DFT results

alpha-quartz SiO2 (space group P3221), Ga on Si's site next to N on O's site, charge -1, spin 1/2, about C1 symmetry, nucleus: O with 2 Si at 1.60 to 1.62 Å, 2.68 Å from the atom with the most spin by r2SCAN on HSE06 geometries => quadrupole coupling eQVzz/h of ¹⁷O -5.02 MHz, net spin on the atom (in its Voronoi cell) 0.007 electrons
reaction Ru(dmbd)(CO)3* → Ru(CO)3* + dmbd* on Ru(0001) precovered with 7.5 NH per nm², 1.59 nm² cell, dmbd: 2,3-dimethylbutadiene by harmonic transition-state theory on rev-vdW-DF2 (remark: this method missed its lab check on clean surfaces' barriers; a lower path may have been missed; only an estimate, as no saddle converged; may be too fast, as any rise to the separated fragments isn't counted) => log10 of the forward rate constant in s⁻¹ (200 °C) 1.7, log10 of the forward rate constant in s⁻¹ (300 °C) 4.1, log10 of the forward rate constant in s⁻¹ (400 °C) 5.8, log10 of the reaction probability per collision from the gas (300 °C, if the layer doesn't block it) 0.0
TiSi2 (space group Fddd), Fe on Si's site, with a the shortest axis and c the longest by GGA-PBEsol (remark: not checked against measurements) => formation energy relative to that of Fe's most stable site (extreme Ti-rich limit, where a native defect costs no energy) 0.00 eV, formation energy relative to that of Fe's most stable site (extreme Si-rich limit, where a native defect costs no energy) 4.54 eV, formation energy relative to that of Fe's most stable site (chemical potentials midway between their two extremes) 1.90 eV
melt-quenched amorphous InGaZnO4 (quench rate 3 K/ps), O vacancy (charge +1; the missing O was bonded to 3 In; nearest metals In at 2.1 Å, In at 2.2 Å, In at 2.3 Å, Zn at 2.9 Å and Ga at 3.4 Å) by HSE (remark: not checked against measurements; a learned potential made the glass) => energy relative to the mean of the two neighbouring charge states (positive if this form is never stable) 0.28 eV
monoclinic hafnia, Cu-for-Hf substitution (CuHf), charge +1, spin 1, about C1 symmetry, nucleus: O with 3 Hf at 2.03 to 2.17 Å, 2.82 Å from the atom with the most spin by PBEsol on HSE06 geometries (remark: a lower, rearranged state exists; the ground state is unsure) => isotropic ¹⁷O hyperfine coupling a -1.18 MHz, axial ¹⁷O hyperfine coupling b (A∥ = a + 2b) -3.72 MHz, quadrupole coupling eQVzz/h of ¹⁷O 1.35 MHz, net spin on the atom (in its Voronoi cell) 0.047 electrons
a-Si3N4 slab terminated by NH2 (4.3 nm⁻²) and NH (4.3 nm⁻²), bis(ethylcyclopentadienyl)ruthenium adsorbed on a full inhibitor layer of CF3COOH (bound by CF3COOH + NH2* → C2O2F3* + NH3; 3.4 per nm²), less one molecule per cell,, 1.16 nm² cell, gas at 10 Pa by transition-state theory on rev-vdW-DF2//r2SCAN+rVV10 (remark: not checked against measurements; one patch of a glass that a learned potential made; the slab has a lower form; with estimated vibrations) => log10 of the equilibrium fractional coverage by the intact molecule, ignoring reactions (250 °C) -8.0
the reaction MoOI* → MoO* + I* on Mo(321) by rev-vdW-DF2 (remark: an earlier saddle may be higher) => Mo-I distance in the transition state (breaking bond) 4.13 Å, magnitude of the transition state's imaginary frequency (rigid slab) 27 cm-1, net Bader charge on the adsorbate in the transition state -1.22 e, zero-point correction to the forward barrier 0.00 eV
bare Cu(111) surface, reaction HfCp(NMe2)3 → C11H22HfN3* + H* (by C-H scission; HfCp(NMe2)3 = (cyclopentadienyl)tris(dimethylamido)hafnium) at a full inhibitor layer of trichloro(propyl)silane (bound by Si(nPr)Cl3 → SiC3H7Cl2* + Cl*; 2.0 per nm²), less one molecule per cell,, 1.48 nm² cell by optB88-vdW//r2SCAN+rVV10 (remark: not checked against measurements; an unconfirmed saddle; the inhibitors move aside, over an unknown barrier) => transition-state energy (relative to the separated reactants) -0.99 eV, activation barrier (from the adsorbed state) 0.70 eV, shift of the transition-state energy by the inhibitor (inhibited less uninhibited surface, each at its best site) -0.45 eV
silicon (Si), Zr at an interstitial site (Zr_i), charge +2, spin 1, about C3v symmetry, nucleus: Si with 4 Si at 2.35 Å, 6.12 Å from the atom with the most spin, mean of 6 alike by HSE (remark: the isotropic part lacks core polarization) => isotropic ²⁹Si hyperfine coupling a -3.82 MHz, axial ²⁹Si hyperfine coupling b (A∥ = a + 2b) -0.38 MHz
amorphous InGaZnO_x (In/Ga/Zn molar ratio 2/1/1), In atom (bonded to 6 O; 3.03 Å from the defect) at interstitial H (charge +1; as a hydroxyl; nearest metals Zn at 2.3 Å, Ga at 2.4 Å, Zn at 2.9 Å, Zn at 3.0 Å and In at 3.0 Å) by HSE06 on r2SCAN geometries (remark: such values missed their lab check, which had only other elements; a learned potential made the glass; the structure isn't a minimum in HSE06) => quadrupole coupling C_Q of ¹¹⁵In 154 MHz
elementary step HCHO* + * → CH2* + O* on tetragonal MoSi2(112) with Si termination by r2SCAN+rVV10//rev-vdW-DF2 (remark: the same calculation in rev-vdW-DF2 missed its lab check; the surface itself rearranges) => activation barrier from the adsorbed reactant 0.98 eV, energy of the transition state relative to the gas-phase reactant -1.03 eV
bare W(110), reaction [S]* + Hf(OiPr)4 → OiPr* + [S]Hf(OiPr)3* (Hf(OiPr)4 = tetraisopropoxohafnium) at a full inhibitor layer of butanethiol (bound by BuSH → C4H9* + S* + ½ H2; 2.7 per nm²), 1.48 nm² cell, gas at 10 Pa by transition-state theory on r2SCAN+rVV10 (remark: not checked against measurements; an unconfirmed saddle; with estimated vibrations) => log10 of the prefactor of the reaction from the adsorbed state in s⁻¹ (250 °C) 10.3, log10 of the rate constant of the reaction from the adsorbed state in s⁻¹ (250 °C) 0.2